Simulation summary

- SnInV₆ (space group Pm3̄): r2SCAN shear modulus μ 63 GPa, E 160 GPa
- Mg4Sc3Ti5S16 (space group R-3m): r2SCAN shear modulus μ 29 GPa, E 78 GPa
- Be₂Nb₃TiB₆ (space group P6/mmm): r2SCAN shear modulus μ 242 GPa, E 552 GPa
- Mn3Ni24Si5 (space group Pm-3m): r2SCAN shear modulus μ 104 GPa, E 270 GPa